Computed values

With DFT (r2SCAN), we obtain for YCuBC in P4/nmm a heat of formation of -0.48 eV per atom.
Calculations on AuCuSi in F-43m with DFT (r2SCAN) yield a volume of 15.8 Å^3/atom.
With vdW-DF3-opt2, we obtain for Al6As5Sb in P3m1 a hole conductivity effective mass (directional harmonic mean) of 0.280 m0.
Calculations on hexagonal TaB2 with r2SCAN+rVV10 yield a mean density of states in a window of roughly ±0.4 eV centred on E_F of 0.319 states/eV per atom.